Computed values

compound; space group; system; theory; remark; result
monoclinic arsenic triselenide; -; Br_Se defect, 4e Wyckoff site, 2 As neighbours, mean distance 2.43 Å; HSE06 hybrid DFT; this method missed its lab check on levels; "zero phonon line (hole capture at charge 0) 1.09 eV; relaxation energy (hole capture at charge 0) 0.51 eV; mean phonon energy (hole capture at charge 0) 11 meV; lower bound on the Huang Rhys factor (hole capture at charge 0) 44.9; classical barrier to nonradiative capture (hole capture at charge 0) 0.16 eV; emission peak if radiative (hole capture at charge 0) 0.58 eV"
HZO; Cmmm, orthorhombic; Cr_i defect; r2SCAN with HSE06 band edges; a lower state may be missing; "zero phonon line (hole capture at charge +2) 3.50 eV; relaxation energy (hole capture at charge +2) 0.98 eV; mean phonon energy (hole capture at charge +2) 62 meV; lower bound on the Huang Rhys factor (hole capture at charge +2) 15.7; classical barrier to nonradiative capture (hole capture at charge +2) 1.62 eV; emission width at 300 K (hole capture at charge +2) 0.64 eV"